First-principles data

[rev-vdW-DF2] solid TiZr(C5H11NO2)3(C3H7O)2 (C5H11NO2 has SMILES CN(CC[O-])CC[O-], C3H7O has SMILES CCC[O-]), molecular crystal, space group C2/c, 4 formula units per primitive cell, an ordered model of a disordered crystal: mean r(Ti–O) = 1.943 Å, mean r(Zr–O) = 2.114 Å, mean r(Ti–N) = 2.366 Å, mean r(Zr–N) = 2.440 Å, mean bridged Ti-Zr distance = 3.460 Å, closest intermolecular O···H contact = 2.21 Å
[DLPNO-CCSD(T)/CBS//B3LYP-D4 plus ωB97M-V/SMD solvation] aqueous reaction HF + H5FO9Si6 (SMILES F[Si]12O[SiH]3O[SiH]4O[SiH](O3)O[SiH](O[SiH](O4)O1)O2) → H6F2O9Si6 (SMILES O[SiH]1O[SiH]2O[SiH](O1)O[SiH]1O[SiH](O2)O[Si](F)(F)O1), undissociated molecules at 1 mol/L in pure water, no explicit solvent (remark: checked against only a few measurements; the continuum hydrates HF too weakly): free-energy change ΔG from reactants to products at 25 °C = -13.9 kJ mol⁻¹
[PBE0-D3(BJ)/SMD//B3LYP-D4] water-phase oxidation of Ge-H in the SiGe model cluster GeH2(SiH3)-H by H2O2 with HF, 3 further explicit waters, etchant at 1 mol/L, its parts already together, one-step oxidation (remark: this method missed its lab check; B3LYP-D4 and ωB97M-V disagree, so the saddle may be misplaced; ωB97M-V's barriers for Ge and SiGe are far above those from measured etch rates): Δ‡G at 25 °C (greatest increase from the reactants or any preceding local minimum) = 120.7 kJ mol⁻¹, base-10 logarithm of the per-bond Eyring rate in s⁻¹ at 25 °C and a pre-associated etchant concentration of 1 mol L⁻¹ = -8.4
[RPBE] Ta diffusion along the Σ11 [1-10] symmetric tilt boundary with a (113) boundary plane in fcc Ir (remark: the same calculation in r2SCAN missed its lab check): energy of substitutional Ta relative to the lowest-energy Ta configuration there = 0.00 eV, energy difference between the substitutional Ta–vacancy pair on Ir sites and the most stable state of Ta there = 1.25 eV
[rev-vdW-DF2] atomic chlorine on the Ni-terminated (100) surface of δ-Ni2Si (lattice axes b < a < c), precovered with 2.9 PF3 per nm², 1.05 nm² cell: nearest surface Ni distance from adsorbate Cl = 2.26 Å
[HSE] hydrogen interstitial (H_i) in amorphous In-Sn oxide with In:Sn = 5:1, 155-atom sample no. 6 (remark: a learned potential made the glass; the activation energy is too high, to judge by measurements on In-Ga-Zn oxides): long-range Em from the lowest-energy site in the +1 charge state = 1.27 eV
[RPBE ΔSCF on r2SCAN+rVV10 geometries] pristine cobalt (0001) substrate, C atom (bonded to 2 H and 2 C; one of 2 alike) of intact adsorbed BuSH, coverage 1.19 per nm² (remark: not checked against measurements; at best metastable, as a reacted form is lower; the hole is probably overscreened in this small cell): core-level C 1s binding-energy shift (relative to C bonded to 2 H and 2 C in gaseous BuSH, the lower in binding energy of 2 such, after adding the adsorbate-free surface's work function) = -0.77 eV
[PBEsol ΔSCF on r2SCAN+rVV10 geometries] bare Cu(111), C atom (in C6H6N; bonded to H and 2 C, and to Cu of the surface) of the adsorbed product of the step aniline → NHPh* + H* (aniline dissociates at a bond to H), coverage 1.14 per nm² (remark: not checked against measurements; the product may have lower forms): core-level C 1s binding-energy shift (relative to C bonded to H and 2 C in gaseous aniline, C-C 1.39 to 1.40 Å, after adding the adsorbate-free surface's work function) = -0.74 eV
[r2SCAN+rVV10] hydroxylated monoclinic HfO2(-111), with 2.3 terminal OH and 2.3 bridging OH per nm², reaction O-H* + Ge2H6 → O-GeH3* + GeH4 (first ligand exchange; GeH3 = germyl), 1.31 nm² cell: change in outward dipole moment per cell from the pre-reaction to the post-reaction surface (any gaseous product removed) = 0.10 e Å
[r2SCAN+rVV10] GaN(0001), with three Cl for every four top Ga atoms, band of the Ga-Cl stretch of Cl bonded to Ga (3 modes per cell), 1.0 nm² cell (remark: not checked against measurements; the slab has an unscreened polarization field; less sure, as it couples to atoms that were held): IIR per cell (E ⊥ surface) = 46 km/mol
[r2SCAN+rVV10//rev-vdW-DF2] reaction Ru(C6H6)(chd)* → Ru(C6H6)* + chd* on Ru(0001) precovered with 7.5 CO per nm², 1.59 nm² cell, chd: 1,3-cyclohexadiene (remark: the same calculation in rev-vdW-DF2 missed its lab check on clean surfaces' barriers; the barrier may be too high, as the path starts above the reactants' lowest state; the path may rise further; any barrier to entering the layer is left out; only an estimate, as no saddle converged): TS energy vs. gas-phase reactant = -0.07 eV
[transition-state theory on RPBE//r2SCAN+rVV10] α-cristobalite SiO2(101) with a single-silanol density of 4.9 nm⁻², reaction O-Al(iBu)2* + H2O → O-Al(iBu)(OH)* + isobutane (co-reactant's ligand exchange; following O-H* + Al(iBu)3 → O-Al(iBu)2* + isobutane; the grafted Al is bonded to one O and one OH of the surface), 1.63 nm² cell (remark: r2SCAN+rVV10 missed its lab check on barriers): decadic logarithm of the rate of passage over the barrier (s⁻¹ per empty site) starting from gas at 1 Torr and 200 °C = 0.4, decadic logarithm of the rate of passage over the barrier (s⁻¹ per empty site) starting from gas at 1 Torr and 300 °C = 0.6, decadic logarithm of the rate of passage over the barrier (s⁻¹ per empty site) starting from gas at 1 Torr and 400 °C = 0.7, log10 of the first-order rate constant in s⁻¹ for barrier crossing from the adsorbed state at 100 °C = 4.4, log10 of the first-order rate constant in s⁻¹ for barrier crossing from the adsorbed state at 200 °C = 6.0, log10 of the first-order rate constant in s⁻¹ for barrier crossing from the adsorbed state at 300 °C = 7.1